RPBE + transition-state theory with r2SCAN vibrations run on hexagonal Pd2Si [P-62m], 0.2 at.% excess Pd (remark: the same calculation in r2SCAN missed its lab check on diffusion in compounds; the vibrations may not be converged with the k-points; the crystal distorts easily, so it may depend on the cell; may be far off, as the crystal is nearly unstable; a lower path may exist) finished: base-10 logarithm of the net-transport diffusion coefficient of silicon along [001], as distinct from its tracer value, in cm²/s at 100 °C = -9.8, base-10 logarithm of the net-transport diffusion coefficient of silicon along [001], as distinct from its tracer value, in cm²/s at 300 °C = -8.0, base-10 logarithm of the net-transport diffusion coefficient of silicon along [001], as distinct from its tracer value, in cm²/s at 400 °C = -7.5
r2SCAN + transition-state theory with r2SCAN vibrations run on CoSi2 [Fm-3m], 0.2 at.% excess Si (remark: this method missed its lab check on diffusion in compounds; the vibrations may not be converged with the k-points; a lower path may exist) finished: log₁₀ of the Si diffusivity for net mass transport (not the tracer diffusivity) in cm²/s at 100 °C = -41.7, log₁₀ of the Si diffusivity for net mass transport (not the tracer diffusivity) in cm²/s at 300 °C = -28.6, log₁₀ of the Si diffusivity for net mass transport (not the tracer diffusivity) in cm²/s at 400 °C = -25.0, D0 of Si for net transport (not tracer diffusion) = 4e-05 cm²/s